DFT results

Formula & Space group & System & Functional & Remark & net Bader charge on Ga in the ground state [e] & Δq$_{Bader}$(Ga) relative to the pristine bulk [e] \\
\hline
GaN & - & oxygen in an interstitial position, charge -2, atom: Ga with 1 O at 1.89 Å and 4 N at 2.02 to 2.05 Å, 1.9 Å from the defect & r²SCAN & - & 1.70 & 0.09 \\
InGaZnO4 & P2/m & Si on Ga's site next to a vacancy of O, Ga and Zn ordered in rows, charge +1, on the O site with 2 Ga at 1.88 to 2.15 Å and 2 Zn at 1.97 Å, atom: Ga with 4 O at 1.93 to 2.49 Å, 1.6 Å from the defect & r²SCAN & the vacancy's electrons may be shared out unevenly & 1.26 & -0.67 \\